{"formula": "ThScSi", "sg": "No. 129", "xc": "r²SCAN", "V/N [Å³ per atom]": 24.0}